Computed values

| crystal | symmetry | theory | result |
|---|---|---|---|
| tetragonal CsRbThBr6 | I-4, #82 | PET-MAD, harmonic (on a structure that the potential relaxed and DFT didn't) | lowest zone-center optical phonon frequency (MLIP, imaginary shown as negative) 19 cm⁻¹; MLIP highest zone-center phonon frequency without the non-analytical correction 178 cm⁻¹; lowest vibrational wavenumber among modes that double the unit cell (machine-learned force field, negative when imaginary) 9 cm⁻¹; largest imaginary phonon frequency from a machine-learning potential (given as negative, 0 if none) 0 cm⁻¹; upper limit of the phonon spectrum predicted by an ML potential 194 cm⁻¹; first moment of the normalised phonon DOS from a machine-learned potential 77 cm⁻¹ |
| orthorhombic Cs3Ni2O5 | Cmmm, #65 | r2SCAN meta-GGA | calculated density 3.96 g cm⁻³; energy above the convex hull of competing phases 142 meV/atom; cohesive energy 3.70 eV/atom; DOS at the Fermi level 0.20 per eV per atom |